Calculated properties

| Formula | Space group | Case | Method | Remark | Result |
|---|---|---|---|---|---|
| Ag₄PdSr | P6̄m2, hexagonal | -3% (101̄0) biaxial strain | PET-OMAD-S (machine-learned potential) | without LO-TO splitting | highest zone-center phonon 232 cm⁻¹ |
| Cd₄ZnS₂Se₃ | R3m, rhombohedral | -2% (0001) biaxial strain | AK13 | - | calculated smallest direct gap 2.026 eV |
| W₂TaCN₂ | Cm, monoclinic | - | GGA-PBEsol | - | longitudinal speed of sound in a polycrystal 6.798 km/s; transverse speed of sound in a polycrystal 4.003 km/s; elastic Debye temperature 606.8 K |
| HfSe2 | R-3m | at 4 GPa | HSE06+D3 | - | change in volume -10.78 % |